r2SCAN run on PtAg7 (Fm-3m) finished: mean atomic volume = 16.9 A^3/atom
rVV10 run on C54H58Sn2 (P-1) finished: ρ = 1.490 g/cc, mean nearest-neighbour distance = 1.164 angstrom, a-axis lattice constant = 9.151 angstrom, unit-cell parameter b = 9.430 angstrom, unit-cell parameter c = 13.45 angstrom, mean Sn-site bond distance (CN = 4) = 2.191 angstrom
r2SCAN run on In7PAs2Sb4 (R3m) finished: ρ = 5.476 g/cc, mean nearest-neighbour distance = 2.702 angstrom, a-axis lattice constant = 4.483 angstrom, unit-cell parameter c = 76.92 angstrom, mean In-site bond distance (CN = 4) = 2.748 angstrom
r2SCAN run on GaB4AsSb4 (Cm), -2.4% biaxial strain in the (001) plane finished: distance from As to its farthest first-shell neighbor = 2.171 angstrom, (001) out-of-plane strain = 1.271 %